DFT results

1. orthorhombic Sr3Cu2In3 (Cmcm, no. 63): DFT (r2SCAN) incompressibility 39 GPa
2. tetragonal ZnP2: a search for surface states (r2SCAN) surface band gap (semilocal DFT) 1.63 eV